## CHCHCHCHC(CH)O adsorbed on the Ir(211) surface
rev-vdW-DF2 results
d_min(C–Ir), adsorbate C to surface Ir: 2.00 Å
d_min(O–Ir), adsorbate O to surface Ir: 2.11 Å
longest C–C bond in the adsorbed species: 1.47 Å
r(C–O) within the adsorbate: 1.28 Å